ScAgGa (P31m) by DFT-PBEsol => electronic DOS in a window of about ±0.4 eV centered on the Fermi energy 0.504 states/eV per atom
CaBa2B2S6 (C2/m), (100) slab, t_film = 9.9 Å by MS2 => conduction band minimum below the vacuum level 1.90 eV
AlPt6Sc (P4/mmm), neutral interstitial boron atom, 32-atom cell, μi = μi(pure element) by rev-vdW-DF2 (remark: doubtful: it includes the strain energy of another functional's geometry) => formation energy 0.09 eV
La2RhBi4 (P-4m2), Pb substituting for Bi (site 2 of 3), 1 in 16 by TM (remark: doubtful: it includes the strain energy of another functional's geometry) => substitution energy E_sub 0.44 eV
Li4BaBi2 (R-3m), (10-11) surface, 12.4 Å film by DFT-PBEsol => conduction band minimum below the vacuum level 2.46 eV
BiLa2Te (I41/amd), (001) slab, t_film = 9.7 Å by r2SCAN+SOC => surface energy σ 0.47 J/m2
YMn2Ga4 (I4/mmm) by DFT-PBEsol => formation energy from the elements -0.33 eV atom⁻¹
AgMgRbTe2 (I-4m2), (100) slab, t_film = 9.0 Å by DFT (LDA) => valence band maximum below the vacuum level 4.50 eV
24R-SiC (R3m), Cd substituting for Si (site 1 of 8), 4.17% Cd by DD-r2SCANH => calculated widest DOS gap near the Fermi level EF 1.051 eV, calculated ε(lowest unoccupied) − ε(highest occupied) 0.373 eV, total spin magnetic moment of the cell 2 μB, highest spin moment of any atom 0.336 μB; vs lab value: undoped SiC (24R, R3m): band gap = 2.73 eV (indirect, exciton energy gap (exciton binding energy not added), low temperature, optical absorption and luminescence)
Al6PAs4Sb (Pm), neutral missing arsenic atom (site 2 of 4), 24-site supercell by DFT-HSE06 => calculated ε(lowest unoccupied) − ε(highest occupied) 0.000 eV
Sn2Si3 (Cm), arsenic incorporated on the tin sublattice (site 1 of 4), 1 out of 12 by vdW-DF3-opt2 (remark: doubtful: it includes the strain energy of another functional's geometry) => substitution energy E_sub 0.41 eV
Ga2Ir3Fe (P4/mmm), (101) slab, t_film = 5.7 Å by DFT-PBEsol => work function Φ 4.70 eV
Sn3CoIr2Sc3 (P-62m), neutral tin-on-iridium antisite defect, 27-site supercell by r2SCAN+rVV10 (remark: doubtful) => electronic DOS in a window of about ±0.4 eV centered on the Fermi energy 0.251 states/eV per atom
Al5PSb4 (I-4) by DFT-PBEsol (remark: without LO-TO splitting) => maximum zone-center phonon frequency (no LO-TO splitting) 391 cm-1
Mn3Hf2Ge (R-3m), neutral missing hafnium atom, 24-site supercell by TM (remark: doubtful) => electronic DOS in a window of about ±0.4 eV centered on the Fermi energy 1.074 states/eV per atom
Co3Ru (P-6m2), (11-20) slab, t_film = 6.4 Å by DFT-PBEsol => electronic DOS in a window of about ±0.2 eV centered on the Fermi energy 1.309 states/eV per atom, spin polarization near the Fermi level -37.23 %, highest spin moment of any atom 1.891 μB
Zn3S2Se (P31m), Sb substituting for Zn (next to 4 S), 5.56% Sb by PBEsol+D3(BJ) => total spin magnetic moment of the cell 1 μB, highest spin moment of any atom 0.560 μB
AlGa3BAs5 (Imm2) by DFT-r2SCAN => hole conductivity effective mass (directional harmonic mean) 0.168 mₑ
LiCNS (Pnma) by PET-OMat-S (machine-learned potential) => volume per atom 15.6 Å³ per atom
Zn2CaSr3 (P4mm), (110) slab, t_film = 5.4 Å by r2SCAN+SOC => work function Φ 2.65 eV
CdLiPSe4 (I-4), lead incorporated on the lithium sublattice, 1 out of 5 by PET-MAD-S 1.6 (machine-learned potential) => substitution energy E_sub 2.24 eV
Al2GaAs3 (P63mc), (10-10) slab, t_film = 6.9 Å by HSEsol => calculated band gap 2.06 eV
AsP5, neutral P vacancy (site 4 of 5) in a sheet, 30-atom cell by BEEF-vdW => calculated widest DOS gap near the Fermi level EF 0.584 eV, calculated ε(lowest unoccupied) − ε(highest occupied) 0.584 eV
ZnYIn (P-62m) by PET-OMAD-S (machine-learned potential) => elastic constant C44 56.50 GPa, Γ-point frequency of the computational cell's topmost phonon branch 179.8 cm-1, Poisson's ratio (Hill) 0.274, longitudinal wave speed cL in a polycrystal 4.104 km/s, aggregate shear-wave velocity VS 2.290 km/s, θD from the mean sound velocity 272.9 K
Sn2Zn2GeO8 (C2/m) by DFT-r2SCAN => calculated band gap 2.17 eV
LaMg8Sb6 (R-3) by DFT-r2SCAN => electronic DOS in a window of about ±0.4 eV centered on the Fermi energy 0.210 states/eV per atom
VSrO3 (P21/m), niobium incorporated on the vanadium sublattice, 1 out of 6 by DFT-HSE06 => substitution energy E_sub 0.64 eV
MnCu4Se4 (I-42m), (001) slab, t_film = 11.1 Å by PET-OMat-S (machine-learned potential) => surface energy σ 0.52 J/m2
AuZr2Ge2 (P4/mbm) by HISS => calculated band gap 0.00 eV
Hf2Ta3Si4 (P21/c) by DFT-PBEsol => electronic DOS in a window of about ±0.4 eV centered on the Fermi energy 0.341 states/eV per atom, GH 120.2 GPa, VRH Young's modulus 299.2 GPa, Poisson's ratio (Hill) 0.244, longitudinal wave speed cL in a polycrystal 5.524 km/s, aggregate shear-wave velocity VS 3.213 km/s
SnPd2Ca, (001) film, slab thickness of about 11 Å, indexed in the ordered cell, Ca atoms nearest the surface replaced with Mg by N12 => work function Φ 3.69 eV
KBiSSe (R3m), (11-20) surface, 4.2 Å film by DFT-PBEsol => surface energy σ 0.26 J/m2